Simulation summary

| crystal | space group | case | method | remark | result |
|---|---|---|---|---|---|
| VAsI | P-6m2 | - | rev-vdW-DF2 | - | mean density of states in a window of roughly ±0.2 eV centred on E_F 0.699 states/eV per atom; spin polarization around the Fermi energy 82.85 %; max. atomic spin moment m_s 2.561 Bohr magnetons |
| AlCu2Ru | R-3m | same cell size and shape as AgCu2Al | PW91 | - | mean density of states in a window of roughly ±0.2 eV centred on E_F 0.674 states/eV per atom |
| InSbTe3 | Immm | on the lattice of BiSbTe3 | DFT-PBE | - | mean density of states in a window of roughly ±0.2 eV centred on E_F 0.431 states/eV per atom |
| Sr2PtO2S2 | Imm2 | at 9 GPa | LDA+SOC | doubtful | mean density of states in a window of roughly ±0.2 eV centred on E_F 0.082 states/eV per atom |
| L21 GaCrCo2 | - | - | DFT (LDA) | - | mean density of states in a window of roughly ±0.2 eV centred on E_F 1.092 states/eV per atom; Fermi-surface average of v_F 1.203 10⁵ m/s; spin polarization around the Fermi energy 94.09 %; max. atomic spin moment m_s 1.621 Bohr magnetons |
| TaPF | P3m1 | [1-100] axis strained uniaxially by +2% | DFT-PBEsol | - | mean density of states in a window of roughly ±0.2 eV centred on E_F 0.674 states/eV per atom; Fermi-surface average of v_F 3.626 10⁵ m/s |
| Pd4TaCaP4 | C2/m | - | PW91+SOC | - | mean density of states in a window of roughly ±0.2 eV centred on E_F 0.257 states/eV per atom |
| Sn3CdO4 | Amm2 | on the lattice of Sn3ZnO4 | PBE+D3(BJ) | - | mean density of states in a window of roughly ±0.2 eV centred on E_F 0.054 states/eV per atom |
| NaYBiI | P4/mmm | - | r2SCAN+rVV10 | doubtful | mean density of states in a window of roughly ±0.2 eV centred on E_F 0.026 states/eV per atom |
| B2 RhZr | - | - | DFT-PBEsol | - | mean density of states in a window of roughly ±0.2 eV centred on E_F 0.909 states/eV per atom; Fermi-surface average of v_F 5.576 10⁵ m/s |
| NbTa2Si6 | C222 | under biaxial strain of -3% in the (001) plane | DFT (LDA) | - | mean density of states in a window of roughly ±0.2 eV centred on E_F 0.410 states/eV per atom |
| TaNb4N5 | I4/mmm | - | DFT-PBE | - | mean density of states in a window of roughly ±0.2 eV centred on E_F 0.494 states/eV per atom |